Q: What does DFT (r2SCAN) give for a (10-10) slab of hexagonal MoC (molybdenum monocarbide) (space group P-6m2) (WC-type structure, 17.7 Å slab, with a stepped cut in a cell of 5.64 × 5.82 Å, on one of the slab's two faces, for the C atom 0.03 Å below the outermost atom)?
A: The Bader charge is -1.23 e and the shortest C-Mo distance is 2.122 Å.

Q: What does DFT (r2SCAN) give for the (110) surface of SrTiO3 (space group Pm-3m) (cubic perovskite structure, 16.6 Å slab, with a stepped cut in a cell of 5.52 × 7.81 Å, for the O atom 1.01 Å below the outermost atom) (remark: in r2SCAN the structure is unstable, or nearly so, even before it's strained; may depend on the slab's thickness)?
A: The Bader charge is -1.33 e and the shortest O-Ti distance is 1.973 Å.

Task: estimate the DFT (r2SCAN) result for a (111) slab of cubic NaCl (table salt) (space group Fm-3m) (16.2 Å slab, with a stepped cut in a cell of 7.92 × 7.92 Å at 60°, on one of the slab's two faces, for the Cl atom 1.30 Å below the outermost atom) (remark: may depend on the slab's thickness).
Answer: Bader charge -0.88 e and shortest Cl-Na distance 2.581 Å

Q: What does DFT (r2SCAN) give for a (110) slab of cubic Si (silicon) (space group Fd-3m) (19.2 Å slab, with a stepped cut in a cell of 7.69 × 10.88 Å, on one of the slab's two faces, for the Si atom 1.29 Å below the outermost atom) (remark: the clean faces are a reconstruction, which may need heat to form)?
A: The Bader charge (the lower of its 2 distinct values) is 0.02 e, the Bader charge (the higher of its 2 distinct values) is 0.03 e, the shortest Si-Si distance (the lower of its 2 distinct values) is 2.441 Å and the shortest Si-Si distance (the higher of its 2 distinct values) is 2.443 Å.

Q: What does DFT (r2SCAN) give for a (111) slab of cubic GaP (gallium(III) phosphide) (space group F-43m) (18.9 Å slab, with a stepped cut in a cell of 7.71 × 7.71 Å at 60°, on one of the slab's two faces, for the P atom 0.09 Å below the outermost atom) (remark: may depend on the slab's thickness)?
A: The Bader charge is -0.73 e and the shortest P-Ga distance is 2.289 Å.

Q: What does DFT (r2SCAN) give for the (10-10) surface of HfB2 (space group P6/mmm) (AlB2-type structure, 16.3 Å slab, with a stepped cut in a cell of 4.69 × 4.69 Å at 96°, on one of the slab's two faces, for the B atom 2.39 Å below the outermost atom) (remark: r2SCAN probably overstates the clean faces' magnetism)?
A: The Bader charge is -0.75 e and the shortest B-B distance is 1.765 Å.